Computed values

Calculations on an O atom (bonded to 1 In, 1 Ga and 1 Zn; 2.62 Å from the defect) at an O vacancy with one H 3.6 Å away (charge -1; as H on metal; the missing O was bonded to 1 In, 2 Ga and 1 Zn; the metals nearest to the vacant site are Ga at 1.3 Å, In at 1.7 Å, Zn at 2.7 Å, Ga at 3.1 Å and Zn at 3.3 Å) in In-Ga-Zn oxide (amorphous, 2:1:3 metal atomic ratio) with r2SCAN (remark: not checked against measurements; a learned potential made the glass; metals trap two of the electrons, and in HSE06 such forms are almost never as stable as charge +1; without the cell's charged background, about 0.2 eV higher per unit of positive charge; with the core hole its sign may differ) yield an O 1s BE shift (initial state only) vs. mean O BE of the defect-free film of -0.36 eV and a defect-induced initial-state shift in the O 1s binding energy of the same atom of -0.11 eV.
With r2SCAN, we obtain for an O atom (bonded to 3 Ga; 2.87 Å from the defect) at an O vacancy holding one H (charge -1; as H on metal; the missing O was bonded to 1 In and 2 Ga; nearest metals Ga at 1.9 Å, In at 2.0 Å, Ga at 2.5 Å, Zn at 2.7 Å and In at 3.1 Å) in In-Ga-Zn oxide (amorphous, 1:2:1 metal atomic ratio) (remark: not checked against measurements; a learned potential made the glass; metals trap two of the electrons, and in HSE06 such forms are almost never as stable as charge +1; includes a lasting rearrangement of the glass; without the cell's charged background, about 0.2 eV higher per unit of positive charge; with the core hole its sign may differ) an O 1s BE shift (initial state only) vs. mean O BE of the defect-free film of -0.01 eV and a defect-induced initial-state shift in the O 1s binding energy of the same atom of -0.11 eV.
Calculations on an O atom (neighbours Ga at 1.84 Å (which has 4 O), Zn at 1.93 Å (4 O), In at 2.21 Å (6 O); 3.0 Å from the defect) at an O vacancy (charge +2; the missing O was bonded to 1 Ga and 3 Zn; nearest metals Zn at 2.0 Å, Zn at 2.0 Å, Ga at 2.2 Å, Zn at 2.8 Å and Ga at 3.0 Å) in In-Ga-Zn oxide (amorphous, 1:3:6 metal atomic ratio) with r2SCAN (remark: not checked against measurements; a learned potential made the glass; includes a lasting rearrangement of the glass; without the cell's charged background, about 0.2 eV higher per unit of positive charge; with the core hole its sign may differ) yield an O 1s BE shift (initial state only) vs. mean O BE of the defect-free film of -0.33 eV and a defect-induced initial-state shift in the O 1s binding energy of the same atom of -0.97 eV.
Calculations on an O atom (bonded to 2 Ga and 1 Zn; 2.80 Å from the defect) at interstitial H (charge -1; as H on metal; nearest metals Ga at 1.6 Å, Zn at 2.9 Å, Zn at 3.1 Å, Ga at 3.2 Å and Zn at 3.4 Å) in a-Ga-Zn-O (cation ratio Ga:Zn = 1:2) with r2SCAN (remark: not checked against measurements; a learned potential made the glass; usually not the lowest form at this charge; without the cell's charged background, about 0.2 eV higher per unit of positive charge; with the core hole its sign may differ) yield an O 1s BE shift (initial state only) vs. mean O BE of the defect-free film of -0.10 eV and a defect-induced initial-state shift in the O 1s binding energy of the same atom of -0.40 eV.
With r2SCAN, we obtain for an O atom (bonded to 1 In and 2 Ga; 3.08 Å from the defect) at an O vacancy holding two H (charge +2; as one H on metal and a hydroxyl; the missing O was bonded to 1 In, 1 Ga and 1 Zn; nearest metals Zn at 1.9 Å, Ga at 1.9 Å, In at 2.3 Å, Ga at 3.3 Å and In at 3.7 Å) in In-Ga-Zn oxide (amorphous, 3:2:1 metal atomic ratio) (remark: not checked against measurements; a learned potential made the glass; without the cell's charged background, about 0.2 eV higher per unit of positive charge; with the core hole its sign may differ) an O 1s BE shift (initial state only) vs. mean O BE of the defect-free film of 0.53 eV and a defect-induced initial-state shift in the O 1s binding energy of the same atom of 0.01 eV.
With r2SCAN, we obtain for an O atom (bonded to 2 Ga and 2 Zn; 3.44 Å from the defect) at an O vacancy (charge +2; the missing O was bonded to 1 Ga and 3 Zn; nearest metals Ga at 2.1 Å, Zn at 2.7 Å, Zn at 2.8 Å, Zn at 2.9 Å and Ga at 3.2 Å) in a-Ga-Zn-O (cation ratio Ga:Zn = 1:1) (remark: not checked against measurements; a learned potential made the glass; includes a lasting rearrangement of the glass; without the cell's charged background, about 0.2 eV higher per unit of positive charge; with the core hole its sign may differ) an O 1s BE shift (initial state only) vs. mean O BE of the defect-free film of 0.59 eV and a defect-induced initial-state shift in the O 1s binding energy of the same atom of 0.13 eV.
Calculations on an O atom (bonded to 1 In and 2 Ga; 3.66 Å from the defect) at an O vacancy (charge +2; the missing O was bonded to 3 Ga; nearest metals Ga at 1.8 Å, Ga at 2.0 Å, Ga at 2.3 Å, Ga at 2.5 Å and Ga at 3.2 Å) in a-In-Ga-O (cation ratio In:Ga = 1:5) with r2SCAN (remark: not checked against measurements; a learned potential made the glass; includes a lasting rearrangement of the glass; without the cell's charged background, about 0.2 eV higher per unit of positive charge; with the core hole its sign may differ) yield an O 1s BE shift (initial state only) vs. mean O BE of the defect-free film of -0.43 eV and a defect-induced initial-state shift in the O 1s binding energy of the same atom of -0.20 eV.
With r2SCAN, we obtain for an O atom (bonded to 1 In and 3 Zn; 3.53 Å from the defect) at an O vacancy (charge +2; the missing O was bonded to 1 In and 2 Zn; nearest metals In at 2.2 Å, Zn at 2.3 Å, Zn at 2.5 Å, In at 3.2 Å and In at 3.7 Å) in a-In-Zn-O (cation ratio In:Zn = 5:1) (remark: not checked against measurements; a learned potential made the glass; without the cell's charged background, about 0.2 eV higher per unit of positive charge; with the core hole its sign may differ) an O 1s BE shift (initial state only) vs. mean O BE of the defect-free film of 0.16 eV and a defect-induced initial-state shift in the O 1s binding energy of the same atom of 0.14 eV.
Calculations on an O atom (bonded to 3 Ga; 3.72 Å from the defect) at interstitial H (charge +1; as a hydroxyl; nearest metals Ga at 2.4 Å, Ga at 2.7 Å, Ga at 3.1 Å, Ga at 3.3 Å and Ga at 3.3 Å) in amorphous Ga2O3 with r2SCAN (remark: not checked against measurements; a learned potential made the glass; without the cell's charged background, about 0.2 eV higher per unit of positive charge; with the core hole its sign may differ) yield an O 1s BE shift (initial state only) vs. mean O BE of the defect-free film of -0.01 eV and a defect-induced initial-state shift in the O 1s binding energy of the same atom of 0.29 eV.
With r2SCAN, we obtain for an O atom (bonded to 1 Ga and 3 Zn; 3.75 Å from the defect) at interstitial H (charge +1; as a hydroxyl; nearest metals Zn at 2.4 Å, Ga at 2.5 Å, Zn at 2.6 Å, Zn at 2.6 Å and Zn at 2.8 Å) in a-Ga-Zn-O (cation ratio Ga:Zn = 1:5) (remark: not checked against measurements; a learned potential made the glass; includes a lasting rearrangement of the glass; without the cell's charged background, about 0.2 eV higher per unit of positive charge; with the core hole its sign may differ) an O 1s BE shift (initial state only) vs. mean O BE of the defect-free film of 0.30 eV and a defect-induced initial-state shift in the O 1s binding energy of the same atom of 0.16 eV.
Calculations on an O atom (bonded to 3 In and 1 Ga; 2.82 Å from the defect) at interstitial H (charge -1; as a hydroxyl; nearest metals Ga at 2.4 Å, In at 2.6 Å, In at 2.7 Å, In at 2.8 Å and In at 2.9 Å) in amorphous In-Ga oxide (In:Ga = 3:1) with r2SCAN (remark: not checked against measurements; a learned potential made the glass; metals trap two of the electrons, and in HSE06 such forms are almost never as stable as charge +1; includes a lasting rearrangement of the glass; without the cell's charged background, about 0.2 eV higher per unit of positive charge; with the core hole its sign may differ) yield an O 1s BE shift (initial state only) vs. mean O BE of the defect-free film of -0.37 eV and a defect-induced initial-state shift in the O 1s binding energy of the same atom of 0.23 eV.
With r2SCAN, we obtain for an O atom (bonded to 4 In; 3.57 Å from the defect) at an O vacancy holding one H (charge +1; as H on metal; the missing O was bonded to 4 In; nearest metals In at 2.0 Å, In at 2.5 Å, In at 2.6 Å, In at 3.4 Å and In at 4.2 Å) in amorphous In-Ga-Zn oxide (In:Ga:Zn = 10:1:1) (remark: not checked against measurements; a learned potential made the glass; without the cell's charged background, about 0.2 eV higher per unit of positive charge; with the core hole its sign may differ) an O 1s BE shift (initial state only) vs. mean O BE of the defect-free film of 0.53 eV and a defect-induced initial-state shift in the O 1s binding energy of the same atom of 0.05 eV.
Calculations on an O atom (bonded to 3 In and 1 Zn; 3.12 Å from the defect) at an O vacancy (charge +2; the missing O was bonded to 3 In and 2 Zn; nearest metals In at 2.3 Å, Zn at 2.5 Å, In at 2.5 Å, Zn at 2.5 Å and In at 2.6 Å) in In-Ga-Zn oxide (amorphous, 4:1:1 metal atomic ratio) with r2SCAN (remark: not checked against measurements; a learned potential made the glass; includes a lasting rearrangement of the glass; without the cell's charged background, about 0.2 eV higher per unit of positive charge; with the core hole its sign may differ) yield an O 1s BE shift (initial state only) vs. mean O BE of the defect-free film of 0.37 eV and a defect-induced initial-state shift in the O 1s binding energy of the same atom of 0.30 eV.
Calculations on an O atom (bonded to 1 In and 2 Ga; 3.93 Å from the defect) at an O vacancy (charge +2; the missing O was bonded to 2 In and 1 Ga; nearest metals Ga at 2.1 Å, In at 2.2 Å, In at 2.3 Å, In at 3.1 Å and Zn at 3.4 Å) in amorphous In-Ga-Zn oxide (In:Ga:Zn = 3:1:1) with r2SCAN (remark: not checked against measurements; a learned potential made the glass; without the cell's charged background, about 0.2 eV higher per unit of positive charge; with the core hole its sign may differ) yield an O 1s BE shift (initial state only) vs. mean O BE of the defect-free film of 0.36 eV and a defect-induced initial-state shift in the O 1s binding energy of the same atom of 0.34 eV.
With r2SCAN, we obtain for an O atom (bonded to 2 Ga and 1 Zn; 2.82 Å from the defect) at an O vacancy holding two H (charge 0; as two H on metals; the missing O was bonded to 1 In, 1 Ga and 2 Zn; nearest metals Ga at 1.8 Å, Zn at 2.1 Å, In at 2.4 Å, Zn at 2.6 Å and Ga at 3.3 Å) in In-Ga-Zn oxide (amorphous, 1:1:4 metal atomic ratio) (remark: not checked against measurements; a learned potential made the glass; with the core hole its sign may differ) an O 1s BE shift (initial state only) vs. mean O BE of the defect-free film of -0.16 eV and a defect-induced initial-state shift in the O 1s binding energy of the same atom of 0.02 eV.
Calculations on an O atom (bonded to 1 In and 3 Zn; 2.57 Å from the defect) at interstitial H (charge -1; as H on metal; nearest metals In at 1.8 Å, In at 1.9 Å, Zn at 2.9 Å, Zn at 3.0 Å and Zn at 3.2 Å) in amorphous In-Zn oxide (In:Zn = 1:1) with r2SCAN (remark: not checked against measurements; a learned potential made the glass; usually not the lowest form at this charge; without the cell's charged background, about 0.2 eV higher per unit of positive charge; with the core hole its sign may differ) yield an O 1s BE shift (initial state only) vs. mean O BE of the defect-free film of -0.13 eV and a defect-induced initial-state shift in the O 1s binding energy of the same atom of -0.40 eV.
Calculations on an O atom (bonded to 4 Zn; 2.83 Å from the defect) at an O vacancy with one H 4.0 Å away (charge -1; as H on metal; the missing O was bonded to 4 Zn; the metals nearest to the vacant site are In at 1.9 Å, Zn at 2.0 Å, Zn at 2.0 Å, Zn at 2.0 Å and In at 3.2 Å) in a-In-Zn-O (cation ratio In:Zn = 1:5) with r2SCAN (remark: not checked against measurements; a learned potential made the glass; it may ionize in a larger cell; metals trap two of the electrons, and in HSE06 such forms are almost never as stable as charge +1; without the cell's charged background, about 0.2 eV higher per unit of positive charge; with the core hole its sign may differ) yield an O 1s BE shift (initial state only) vs. mean O BE of the defect-free film of 0.04 eV and a defect-induced initial-state shift in the O 1s binding energy of the same atom of -0.03 eV.
With r2SCAN, we obtain for an O atom (bonded to 3 In and 1 Ga; 2.69 Å from the defect) at interstitial H (charge -1; as a hydroxyl; nearest metals Ga at 2.4 Å, In at 2.5 Å, Ga at 2.5 Å, Zn at 2.6 Å and Zn at 2.6 Å) in amorphous In-Ga-Zn oxide (In:Ga:Zn = 5:1:6) (remark: not checked against measurements; a learned potential made the glass; it may ionize in a larger cell; metals trap two of the electrons, and in HSE06 such forms are almost never as stable as charge +1; includes a lasting rearrangement of the glass; without the cell's charged background, about 0.2 eV higher per unit of positive charge; with the core hole its sign may differ) an O 1s BE shift (initial state only) vs. mean O BE of the defect-free film of 0.20 eV and a defect-induced initial-state shift in the O 1s binding energy of the same atom of -0.32 eV.
With r2SCAN, we obtain for an O atom (bonded to 2 In, 1 Ga and 1 Zn; to 2 In and 1 Ga without the defect; 3.89 Å from the defect) at interstitial H (charge -1; as a hydroxyl; nearest metals Ga at 2.3 Å, Zn at 2.4 Å, Zn at 2.7 Å, In at 2.8 Å and Ga at 2.8 Å) in In-Ga-Zn oxide (amorphous, 1:3:2 metal atomic ratio) (remark: not checked against measurements; a learned potential made the glass; metals trap two of the electrons, and in HSE06 such forms are almost never as stable as charge +1; includes a lasting rearrangement of the glass; without the cell's charged background, about 0.2 eV higher per unit of positive charge; with the core hole its sign may differ) an O 1s BE shift (initial state only) vs. mean O BE of the defect-free film of 0.16 eV and a defect-induced initial-state shift in the O 1s binding energy of the same atom of -0.19 eV.
Calculations on an O atom (bonded to 2 Ga and 1 Zn; 2.73 Å from the defect) at an O vacancy (charge 0; the missing O was bonded to 1 In and 2 Ga; nearest metals Ga at 1.7 Å, Ga at 1.8 Å, In at 2.6 Å, In at 3.2 Å and Zn at 3.5 Å) in In-Ga-Zn oxide (amorphous, 2:3:1 metal atomic ratio) with r2SCAN (remark: not checked against measurements; a learned potential made the glass; with the core hole its sign may differ) yield an O 1s BE shift (initial state only) vs. mean O BE of the defect-free film of 0.54 eV and a defect-induced initial-state shift in the O 1s binding energy of the same atom of -0.18 eV.
With r2SCAN, we obtain for an O atom (bonded to 3 In; 3.11 Å from the defect) at an O vacancy with one H 2.8 Å away (charge -1; as H on metal; the missing O was bonded to 4 In; the metals nearest to the vacant site are In at 1.8 Å, In at 2.1 Å, In at 2.1 Å, In at 2.6 Å and In at 3.7 Å) in glassy In2O3 (remark: not checked against measurements; a learned potential made the glass; it may ionize in a larger cell; metals trap two of the electrons, and in HSE06 such forms are almost never as stable as charge +1; without the cell's charged background, about 0.2 eV higher per unit of positive charge; with the core hole its sign may differ) an O 1s BE shift (initial state only) vs. mean O BE of the defect-free film of -0.24 eV and a defect-induced initial-state shift in the O 1s binding energy of the same atom of 0.01 eV.
Calculations on an O atom (bonded to 3 Ga and 1 Zn; 3.21 Å from the defect) at an O vacancy (charge 0; the missing O was bonded to 2 Ga and 1 Zn; nearest metals Zn at 1.3 Å, Ga at 1.6 Å, Ga at 2.8 Å, Ga at 3.2 Å and Ga at 3.5 Å) in amorphous Ga-Zn oxide (Ga:Zn = 2:1) with r2SCAN (remark: not checked against measurements; a learned potential made the glass; includes a lasting rearrangement of the glass; with the core hole its sign may differ) yield an O 1s BE shift (initial state only) vs. mean O BE of the defect-free film of 0.86 eV and a defect-induced initial-state shift in the O 1s binding energy of the same atom of -0.34 eV.
Calculations on an O atom (bonded to 1 In and 2 Ga; 3.45 Å from the defect) at interstitial H (charge -1; as a hydroxyl; nearest metals Ga at 2.3 Å, In at 2.6 Å, In at 2.8 Å, In at 2.8 Å and Ga at 3.0 Å) in In-Ga-Zn oxide (amorphous, 3:1:2 metal atomic ratio) with r2SCAN (remark: not checked against measurements; a learned potential made the glass; it may ionize in a larger cell; metals trap two of the electrons, and in HSE06 such forms are almost never as stable as charge +1; without the cell's charged background, about 0.2 eV higher per unit of positive charge; with the core hole its sign may differ) yield an O 1s BE shift (initial state only) vs. mean O BE of the defect-free film of -0.05 eV and a defect-induced initial-state shift in the O 1s binding energy of the same atom of -0.17 eV.
With r2SCAN, we obtain for an O atom (bonded to 1 In, 1 Ga and 2 Zn; 3.08 Å from the defect) at an O vacancy holding two H (charge 0; as two H on metals; the missing O was bonded to 2 In and 2 Zn; nearest metals Zn at 1.8 Å, In at 2.2 Å, In at 2.4 Å, Zn at 2.6 Å and Ga at 3.3 Å) in amorphous In-Ga-Zn oxide (In:Ga:Zn = 1:1:2) (remark: not checked against measurements; a learned potential made the glass; with the core hole its sign may differ) an O 1s BE shift (initial state only) vs. mean O BE of the defect-free film of 0.55 eV and a defect-induced initial-state shift in the O 1s binding energy of the same atom of 0.25 eV.